First-principles data

Cu2O(100) with 5.6×10¹⁴ cm⁻² bridging OH (copper native oxide model), reaction [C4H9S]* + Ru(EtCp)2 → EtCp* + [C4H9S]Ru(EtCp) (Ru(EtCp)2 = bis(ethylcyclopentadienyl)ruthenium) at a full inhibitor layer of butanethiol (bound by BuSH + OH* → C4H9S* + H2O; 5.6 per nm²), 1.43 nm² cell, gas at 10 Pa / transition-state theory on rev-vdW-DF2//r²SCAN+rVV10 (remark: not checked against measurements; a surface atom is drawn up, over an unknown barrier; an inhibitor lifts off the surface, over an unknown barrier; crowded by its periodic images; from a constrained structure, not a true saddle; with estimated vibrations) / activation energy of the reaction from the adsorbed state, from the local Arrhenius slope at 250 °C 6.06 eV / log10(k/s⁻¹) from the adsorbed state at 250 °C -44.3
Ca atom adsorbed on Ca/Si-terminated CaSi2(11-20) (R-3m phase), top atoms shifted to the lowest form found in the cut's own cell / GGA-PBEsol (remark: the same calculation in r2SCAN missed its lab check on pure metals' adatoms; its lowest form is Si vacancy plus Si adatom plus Ca adatom; a lower path may exist; may include the magnetism of the slab's underside; uses lower magnetic states in which it wasn't relaxed; this form of the face wouldn't be stable in equilibrium) / E_m∥, migration barrier in the [1-10] direction 1.11 eV / Q_∥ (E_f + E_m) for diffusion parallel to [1-10], stoichiometric crystal at 300 °C 1.67 eV / migration barrier along [1-10] relative to the lowest metastable state on the path 0.93 eV / transition-state energy relative to the unreconstructed defect for migration along [1-10] 0.86 eV / migration energy E_m for motion across [1-10] 1.37 eV / ΔE_f + ΔE_m for diffusive transport perpendicular to [1-10], stoichiometric crystal at 300 °C 1.93 eV
magnesium and zirconium co-doped zinc blende AlN, 25 at.% Mg and 25 at.% Zr on the cation sublattice, stress-free, one quasi-random Al24Mg12Zr12N48 cell / GGA-PBEsol (remark: not checked against measurements) / ΔE relative to wurtzite 96.4 meV per formula unit
LaRuSi in P4/nmm, r2SCAN structure / HSE06 + Boltzmann transport with a constant mean free path (remark: the same calculation in r2SCAN missed its lab check) / apparent carrier conc. n_Hall at 295 K (from magnitude of avg. R_H) 3.43 ×10²² cm⁻³ / μ_H/λ at 295 K (mean free path λ in nm) 1.15 cm² V⁻¹ s⁻¹
Pca2₁ HfO2 with 3.12% Ba on cation sites, compensated by vacancies on 1.56% of O sites, (001) film at 0% biaxial strain, one quasi-random Hf31BaO63 cell, lowest unconstrained path found for polarization reversal in 32 formula units / HSE06 on r²SCAN+rVV10 geometries / calculated energy band gap (at the transition state) 5.5 eV
the gas-phase dissociative electron attachment e⁻ + CH2FBr → CH2F + Br⁻ / PBE0-D3(BJ)//ωB97X-D3(BJ) (remark: not checked against measurements) / E_th (thermochemical, 0 K) -0.35 eV
CF3C(O)2CHC(O)CF2O adsorbed on Cu(111) / rev-vdW-DF2 / shortest O-Cu distance (adsorbate O, surface Cu) 1.93 angstrom / shortest C-Cu distance (adsorbate C, surface Cu) 2.29 angstrom / largest O-C bond length inside the adsorbate 1.42 angstrom / length of the longest C-C bond within the adsorbed species 1.56 angstrom / largest C-F bond length inside the adsorbate 1.38 angstrom
non-crystalline HfO2 with 6.7 surface OH groups per square nanometer, butylphosphonic acid adsorbed, 1.19 nm² cell / r²SCAN+rVV10 (remark: one patch of a glass that a learned potential made) / supercell dipole moment change due to adsorption, positive when the positive end points to the vacuum 0.18 e Å / zero-point correction to the adsorption energy, ΔE_ZPE 0.02 eV / harmonic adsorption entropy at 250 °C and 1 bar -244 J/(mol K)
alpha-Ga2O3 in R-3c, interstitial Li, charge +1 / r²SCAN / on-site spring constant k_min of lithium in the most compliant direction 3.6 eV/Å² / on-site IFC of Li (intermediate axis) 3.6 eV/Å² / maximum principal value of the onsite force-constant tensor Φ_ii of the lithium atom 13.7 eV/Å²
third transition state in the aqueous cleavage of the Si-N bond of Si(NH2)3-NHSiH3 (a cluster model of silicon nitride) by NH2OH (by its O), 3 further explicit waters, etchant at 1 mol/L, associative path; at this point: Si-N breaks and H transfer / ωB97M-V/SMD//B3LYP-D4 / Wiberg bond index of the Si–N bond to the leaving group 0.37 / intrinsic atomic orbital partial charge on the central silicon atom 1.71 e / partial charge on the leaving nitrogen from intrinsic atomic orbital analysis -0.93 e
stepped H-covered Si(001)-(2×1) with SB steps of the nonrebonded type, reaction BH3(g) + H* → BH2* + H2(g) (exchange with a surface group; the two bonds swap partners) at a surface Si atom at a step's edge, 4.73 nm² cell / HSE06-D3(BJ)//r²SCAN+rVV10 (remark: not checked against measurements) / adsorption energy before reaction (negative if bound) -0.90 eV / net reaction energy including product desorption, from separated reactants to separated products -0.06 eV / reaction energy ΔE, separated reactants → adsorbed products (before desorption) -0.11 eV / energy needed to release the adsorbed product into the gas phase 0.05 eV
2,2,6,6-tetramethyl-3,5-heptanedione (enol) adsorbed on bare Ru(0001), coverage 0.63 per nm², intact / r²SCAN+rVV10 / deformation energy of the surface 0.33 eV / deformation energy of the adsorbate 2.66 eV / interaction energy of the deformed adsorbate and surface -5.44 eV / adsorption energy contribution from nonlocal vdW correlation -1.29 eV
amorphous InGaZnO4 bearing 6.9 OH per nm², with adsorbed HF, coverage 0.86 per nm², intact / RPA+rSE@PBEsol//r²SCAN+rVV10 (remark: not checked against measurements; one small patch, and a learned potential made the glass; the surface is metastable, as it has a lower form; at best metastable, as a reacted form is lower in r2SCAN+rVV10; a bond of the surface opens) / adsorbate binding energy E_b (more negative = stronger binding) -0.82 eV
cubic diamond (carbon), Al at a substitutional site adjacent to H at an interstitial site, charge 0, atom: C with 1 H at 1.10 Å, 3 C at 1.52 to 1.54 Å and 1 Al at 2.01 Å, 1.1 Å from the defect / HSE06 ΔSCF on r²SCAN geometries (remark: such values missed their lab check; it made C-H's shift too negative) / C 1s XPS chemical shift relative to the defect-free host -0.14 eV
the aqueous cleavage of the Ge-Si bond of Ge(SiH3)(OH)2-SiH3 (a cluster model of SiGe) by HO2⁻ (keeping its O-O bond), 3 further explicit waters, etchant at 1 mol/L, associative path / LC-ωPBE-D3(BJ)/SMD//B3LYP-D4 (remark: this method missed its lab check; the change with temperature is unreliable; ωB97M-V's barriers for Ge and SiGe are far above those from measured etch rates) / log10 of the per-bond transition state theory rate in s⁻¹ at 80 °C in 1 M etchant -3.5
(2×1) oxygen-covered Mo(110) surface at half-monolayer coverage in threefold sites, reaction MeOH → OMe* + H* (dissociative adsorption), 1.12 nm² cell / r²SCAN+rVV10 (remark: this method missed its lab check on barriers) / activation energy from the adsorbed state 0.32 eV / ΔE_TS with reactants at infinite separation as reference -0.69 eV / activation energy of the reverse reaction 0.24 eV
amorphous In-Ga-Zn oxide (In:Ga:Zn = 2:1:1), O atom (bonded to 2 In and 1 Ga at 1.89 to 2.08 Å), defect-free, quenched sample 6 / LAK on r²SCAN geometries (remark: such values missed their lab check; a learned potential made the glass) / C_Q (e²qQ/h) of ¹⁷O 3.57 MHz
oxygen vacancy near the interface of silicon (111) with SiO2, 2.5 Å into the amorphous SiO2 from interface 2, at a site bonded to 2 Si / HSE06 (remark: one site in one model; this method missed its lab check) / isotropic HFCC (29Si) of the atom with the largest spin population, charge state +1 -1063.7 MHz
solid Ti2(OiPr)6Cl2, molecular crystal, space group P43212, 4 formula units per primitive cell / r²SCAN-D4//rev-vdW-DF2 (remark: the same calculation in rev-vdW-DF2 missed its lab check on differences between like compounds; melting and decomposition are ignored; this method overstates metal-organics' vapor pressures, on average over tenfold; a very soft mode may overstate the entropy and pressure) / log10(p_vap/Pa) at 0 °C -0.3 / log10(p_vap/Pa) at 25 °C 1.4 / log10(p_vap/Pa) at 50 °C 2.8 / log10(p_vap/Pa) at 100 °C 5.0 / subl. temp. (VP = 1 mmHg) 311 K
electron-induced dipolar dissociation of gaseous AsH2Cl into Cl⁻ and AsH2⁺ / ωB97M-V//ωB97X-D3(BJ) (remark: not checked against measurements) / E_th (thermochemical, 0 K) 8.85 eV
ScHCp2 adsorbed on Al/Sc-terminated Al3Sc(111) / r²SCAN+rVV10//rev-vdW-DF2 (remark: the same calculation in rev-vdW-DF2 missed its lab check) / formation energy w.r.t. Sc(s) + CH4(g) + H2(g) 8.79 eV
SiO2 on 4H-SiC(11-20), Si atom (bonded to 3 C at 1.88 to 1.97 Å and 1 Si at 2.44 Å; 1.9 Å from the defect's centre; 2.4 Å into the 4H-SiC from the interface) at a C vacancy (charge -2; 3.8 Å into the 4H-SiC from the interface) in a stack / HSE06 ΔSCF (remark: atoms' shifts narrowly missed their lab check; one small model of the interface; the frozen core made Si's shifts 12% too large in test molecules) / Si 2p core-level shift relative to the mean binding energy inside defect-free 4H-SiC -1.83 eV
LiCu2P2 in I4/mmm, r2SCAN structure / HSE06 / areal ballistic conductance for transport normal to the (001) plane 0.425 ×10¹⁵ S/m² / areal ballistic conductance for transport normal to the (100) plane 0.410 ×10¹⁵ S/m² / areal ballistic conductance for transport normal to the (110) plane 0.451 ×10¹⁵ S/m² / areal ballistic conductance for transport normal to the (101) plane 0.428 ×10¹⁵ S/m² / areal ballistic conductance for transport normal to the (111) plane 0.444 ×10¹⁵ S/m²
methylated amorphous SiO2 with 2.8 × 10¹⁴ Si-CH3/cm² and 1.4 × 10¹⁴ OH/cm² (SiOCH model), reaction O-H* + HfCp(NMe2)3 → O-Hf(NMe2)3* + CpH (HfCp(NMe2)3 = (cyclopentadienyl)tris(dimethylamido)hafnium), 1.45 nm² cell / r²SCAN+rVV10 (remark: one patch of a glass that a learned potential made; the slab may have a lower form) / newly formed Hf-O bond length in the product 1.98 angstrom
CH2CNH adsorbed on Hf/N-terminated HfN(100) / rev-vdW-DF2 / ΔE_ZPE upon adsorption 0.05 eV / net Bader charge of the adsorbate -1.24 e / work-function difference between the surface with and without the adsorbate, one adsorbate per 1.03 nm² 0.46 eV / highest-frequency harmonic mode of the adsorbate 3180 cm-1
transition state of the gas-phase reaction Si(CH3)3(N(CH3)2) + SiH(OSiH3)3 → SiH(CH3)3 + Si(OSiH3)3(N(CH3)2), singlet path; second reactant: a molecular model of a hydride; surface modeled: silica / ωB97X-D3(BJ) / d(Si–N) of the breaking bond 2.06 angstrom / Mayer bond order of the scissile silicon–nitrogen bond 0.56 / d(Si–H) of the breaking bond 1.77 angstrom / Mayer bond order of the scissile silicon–hydrogen bond 0.34 / d(Si–H) of the forming bond 1.66 angstrom / Mayer's bond order for the nascent silicon-hydrogen bond 0.55
clean (100)-oriented TiN surface, reaction triazole → C2H2N3* + H* (by N-H scission, with the H going to the surface's N; triazole = 1,2,4-triazole), 1.16 nm² cell / r²SCAN+rVV10 / d_TS(H–N) of the bond formed in the reaction 1.30 angstrom / d_TS(N–H) of the bond cleaved in the reaction 1.29 angstrom / lower bound on the saddle-point imaginary frequency 1088 cm-1
Si2N2O (disilicon dinitride oxide) in Cmc2_1, substitutional Sn on the Si site, charge -1, spin 1/2, about C1 symmetry, nucleus: N with 2 Si at 1.68 to 1.69 Å and 1 Sn at 2.11 Å, 2.11 Å from the atom with the most spin / PBEsol on HSE06 geometries (remark: this charge is never the stable one) / a_iso(¹⁴N) 8.98 MHz / b(¹⁴N) in A∥ = a + 2b 0.78 MHz / ¹⁴N quadrupole coupling constant e²qQ/h -2.07 MHz / Voronoi spin population of the atom 0.017 electrons
amorphous In-Ga-Zn oxide (In:Ga:Zn = 2:1:2), Ga atom (bonded to 4 O; 3.93 Å from the defect) at an O vacancy holding one H (charge -1; as H on metal; the missing O was bonded to 2 In and 2 Zn; nearest metals Zn at 2.0 Å, In at 2.1 Å, In at 2.3 Å, Zn at 2.4 Å and Ga at 2.7 Å) / r²SCAN (remark: such values missed their lab check; a learned potential made the glass; it may ionize in a larger cell; metals trap two of the electrons, and in HSE06 such forms are almost never as stable as charge +1; the sign means little, as η is near 1) / nuclear quadrupole coupling constant C_Q of ⁷¹Ga 9.5 MHz / EFG tensor asymmetry 0.94
N occupying the oxygen site in amorphous 1:3:2 In-Ga-Zn oxide, mean over sites / HSE06 (relaxed in HSE06) (remark: a learned potential made the glass; not checked against measurements, and a related check on crystals missed) / effective electron correlation energy (U) 0.02 eV
SiCl3F* dissociation to SiCl2F* + Cl* on Si-terminated PtSi(011) (cell axes ordered b < a < c) / harmonic transition-state theory on RPBE//rev-vdW-DF2 / log10 of the reverse rate constant in s⁻¹ at 300 °C, per site at unit coverages -4.8 / log10 γ at 300 °C, γ = reaction probability per gas-surface collision -12.0
amorphous In-Ga-Zn-O (In:Ga:Zn = 1:3:6), Zn atom (neighbours O at 1.89, 1.91, 2.12 and 2.15 Å; H at 1.71 Å; nearest metal Ga at 2.85 Å; 1.71 Å from the defect) at interstitial H (charge 0; as H on metal; nearest metals Zn at 1.7 Å, Zn at 1.7 Å, Ga at 2.5 Å, Zn at 2.9 Å and In at 3.4 Å) / HSE06 on r²SCAN geometries (remark: a learned potential made the glass; the structure isn't a minimum in HSE06; the isotropic part lacks core polarization; this form is never the stable one in HSE06) / isotropic ⁶⁷Zn hyperfine coupling constant -60.5 MHz / ⁶⁷Zn hyperfine principal value (smallest in magnitude) -40.5 MHz / ⁶⁷Zn hyperfine principal value (intermediate in magnitude) -64.3 MHz / principal value of A(⁶⁷Zn) with the largest magnitude -76.6 MHz